| crystal | space group | case | functional | d_min(Co–Al), q = +1 [Å] |
|---|---|---|---|---|
| ordered AlSb0.125As0.875 | F-43m | cobalt in an interstitial position (Co_{i}), chemically ordered alloy | r²SCAN | 2.51 |